Simulation summary

1. L10 MnGa (P4/mmm): DFT (r2SCAN) density 7.33 g/cm3, energy above the lowest-energy combination of other phases -50 meV atom⁻¹, cohesive energy 3.27 eV per atom, density of states at the Fermi energy 0.33 per eV per atom
2. Al1 F2 H5 N2 (Pc): r²SCAN+rVV10 density 2.30 g/cm3, energy above the lowest-energy combination of other phases 28 meV atom⁻¹, cohesive energy 4.10 eV per atom